Simulation summary

PET-OMat-S (machine-learned potential) run on Na2TaNbO6 (Fm-3m, cubic), 12 GPa finished: ΔH relative to Pmm2 = 1.75 meV atom⁻¹